Simulation summary

We ran r2SCAN meta-GGA on K2TaBiO6 in Fm-3m (remark: doubtful: the cell and its end members may not have kept one structure) and found that its KTaO$_{3}$–KBiO$_{3}$ mixing energy (Pm$\bar{3}$m endmembers as reference) is -1.638 meV per atom.